Simulation summary

We ran DFT-PBEsol on the (110) facet of tetragonal yttrium dicarbide (I4/mmm) and found that its work function is 2.67 eV.
We ran r2SCAN+rVV10 on the (010) surface of Ag6AuSn (Pmm2) and found that its work function is 4.50 eV.